Calculated properties

ramsdellite manganese dioxide in Pnma, #62 / r²SCAN+U / shear modulus of elasticity: 84 GPa / elastic modulus (E): 211 GPa
Cr6CN3 in R3, #146 / DFT-PBEsol / shear modulus of elasticity: 140 GPa / elastic modulus (E): 366 GPa
MnV2 in I4/mmm, #139 / DFT-r2SCAN / shear modulus of elasticity: 100 GPa / elastic modulus (E): 214 GPa
Pd2IrMn2 in Cmmm, #65 / DFT-r2SCAN / shear modulus of elasticity: 78 GPa / elastic modulus (E): 203 GPa
AlCo3Mn2 in P6_3/mmc, #194 / DFT-r2SCAN / shear modulus of elasticity: 68 GPa / elastic modulus (E): 176 GPa
CrVZr2As2 in Pmc2_1, #26 / DFT-r2SCAN / shear modulus of elasticity: 86 GPa / elastic modulus (E): 213 GPa
Y3Tl5S12 in C2, #5 / DFT-r2SCAN / shear modulus of elasticity: 17 GPa / elastic modulus (E): 44 GPa
Ga2Mn3Li2Te8 in P-4, #81 / DFT-r2SCAN / shear modulus of elasticity: 7 GPa / elastic modulus (E): 20 GPa
SnSrSb2 in P2_12_12_1, #19 / r²SCAN+rVV10 / shear modulus of elasticity: 18 GPa / elastic modulus (E): 45 GPa
VSn2MgO6 in P-1, #2 / r²SCAN+U / shear modulus of elasticity: 34 GPa / elastic modulus (E): 84 GPa
CaCo2AlSi2 in Pmm2 / DFT-r2SCAN / shear modulus of elasticity: 73 GPa / elastic modulus (E): 181 GPa
Al2MgSe4 in R-3m, #166 / DFT-r2SCAN / shear modulus of elasticity: 16 GPa / elastic modulus (E): 40 GPa